DFT results

1. GaN, interstitial molybdenum, charge +3, spin 3/2, about Cs symmetry, nucleus: Ga with 4 N at 1.94 to 1.96 Å, 3.89 Å from the atom with the most spin: DD-PBE0 on HSE06 geometries (remark: the isotropic part lacks core polarization) ⁶⁹Ga isotropic hyperfine coupling 14.2 MHz, b(⁶⁹Ga) (axial hf term, A∥ = a + 2b) 1.55 MHz